[HSE] incorporated water (one molecule, as H2O or two hydroxyls) in amorphous In-Ga-Zn-O with [In]:[Ga]:[Zn] = 4:2:3, at a site beside a void where it rests at charge 0 as two hydroxyls, with O bonded to Zn at 2.02 Å, In at 2.18 Å, In at 2.43 Å, and O bonded to Zn at 2.01 Å, Zn at 2.07 Å, In at 2.42 Å (remark: a learned potential made the glass; not checked against measurements, and a related check on crystals missed; one site in one model): energy as two hydroxyls less that as the whole molecule = -0.38 eV
[LAK on r2SCAN geometries] a-In–Ga–Zn–O with cation ratio In:Ga:Zn = 3:2:1, O atom (bonded to 2 In and 2 Ga; 3.37 Å from the defect) at interstitial H (charge +1; as a hydroxyl; nearest metals Ga at 2.4 Å, In at 2.6 Å, In at 2.9 Å, In at 2.9 Å and In at 3.1 Å) (remark: such values missed their lab check; a learned potential made the glass; includes a lasting rearrangement of the glass): quadrupole coupling C_Q of ¹⁷O = -2.66 MHz
[ωB97M-V//ωB97X-D3(BJ)] gas-phase dissociation GaMe2(NCO)⁻ → GaMe2 + NCO⁻ (remark: not checked against measurements): dissociation energy at 0 K = 1.69 eV
[transition-state theory on PBE0-D3(BJ)] gas-phase reaction SiH3(OSiH3) → SiH2 + SiH3(OH) (remark: not checked against measurements; the saddle lies below the separated products): log10 of the high-pressure rate constant in s⁻¹ (200 °C) = -22.3, log10 of the high-pressure rate constant in s⁻¹ (300 °C) = -15.9, log10 of the high-pressure rate constant in s⁻¹ (400 °C) = -11.4
[rev-vdW-DF2//r2SCAN+rVV10] clean Ru(0001), reaction HfCl4 → HfCl3* + Cl* at a full inhibitor layer of C6H6 (bound by C6H6 → C6H6*; 2.5 per nm²), less one molecule per cell,, 1.57 nm² cell (remark: not checked against measurements; the inhibitors move aside, over an unknown barrier): reaction energy (from the separated reactants to the adsorbed products) = -1.94 eV
[B2GP-PLYP-D3(BJ)//ωB97X-D3(BJ)] gas-phase ion-pair formation e⁻ + SiH3(StBu) → SiH2(StBu)⁺ + H⁻ + e⁻ (remark: not checked against measurements): thermochemical threshold energy at 0 K = 9.78 eV
[PBEsol on HSE06 geometries] zinc blende SiGe, C–vacancy defect pair (C_Si–V_Si), an ordered alloy, charge -1, spin 1/2, about Cs symmetry, nucleus: Si with 4 Ge at 2.40 to 2.41 Å, 2.41 Å from the atom with the most spin, mean of 2 alike (remark: the ground state is unsure; may be spin-contaminated; the isotropic part lacks core polarization): isotropic ²⁹Si hyperfine coupling a = -18.4 MHz, axial ²⁹Si hyperfine coupling b (A∥ = a + 2b) = -5.22 MHz
[r2SCAN + a Boltzmann size-effect model] WRh3 in P63/mmc, (11-20) top surface, current in that plane and perpendicular to [0001], single crystal with fully diffuse surfaces (remark: not checked against measurements; its bulk resistivity comes from a calculation that missed its lab check): square-wire resistivity at 295 K (5 nm wide) = 44.1 μΩ cm, square-wire resistivity at 295 K (10 nm wide) = 34.0 μΩ cm, square-wire resistivity at 295 K (20 nm wide) = 28.5 μΩ cm